First-principles data

Compound	System	Theory	Remark	Difference in cell dipole moment, after minus before adsorption (positive if its positive end points outward) [e Å]	ΔΦ [eV]	Vibrational zero-point term in the adsorption energy [eV]	Molar entropy of adsorption (harmonic) at 250 °C and 1 bar [J/(mol K)]
bare Ru(0001) slab	H2 adsorbed on a full inhibitor layer of pivalic acid (bound by tBuCOOH → C5H9O2* + ½ H2; 3.8 per nm²), surface cell area 1.57 nm²	r2SCAN+rVV10	a bond of the adsorbed molecule is much longer than in the gas	0.04	-0.05	0.11	-114